Computed values

A free-standing 2D crystal of molybdenum(IV) selenide was studied in PBE+SOC, where its computed electronic band gap equals 1.46 eV.